Simulation summary

According to MS-PBEl, Cu2HgSiSTe2Se [Cm] has a calculated direct gap E_g,dir of 0.283 eV.